Simulation summary

Task: estimate the HSE06 hybrid DFT result for Ga-substituted wurtzite Al0.67Sc0.33N (8.33% cation-site substitution) (stress-free, one quasi-random Al28Sc16Ga4N48 cell) (remark: the same calculation in r2SCAN+rVV10 missed its lab check).
Answer: εxx^∞ (x ⊥ c) 4.81 and electronic contribution-only relative permittivity ε∞,33, 3 ∥ c 5.03